Computed values

When the initial uptake of tetrakis(ethylmethylamido)hafnium after the inhibitor bis(dimethylamino)dimethylsilane (100 Pa; a full layer wherever it stays) on bare tungsten(110) versus amorphous SiO2, OH coverage 4.1 nm⁻² (under 10 Pa of precursor) is calculated with transition-state theory on optB88-vdW//r²SCAN+rVV10 (no better than guessing on published processes) (remark: r2SCAN+rVV10 missed its lab check on sticking probabilities; first steps on ideal surfaces, not a film's selectivity; one patch of a glass that a learned potential made; the slab has a lower form; this approach missed its lab check on selectivity; uptake on SiO2 is rough; uptake on W(110) may be too high), the log10 of the uptake rate on W(110) over that on SiO2 (150 °C) is -10.6, the log10 of the uptake rate on W(110) over that on SiO2 (250 °C) is -8.4 and the log10 of the uptake rate on W(110) over that on SiO2 (350 °C) is -7.0.